DFT results

[DFT (r2SCAN)] V8Ge5C4 (P-6m2, hexagonal): energy of formation = -0.49 eV per atom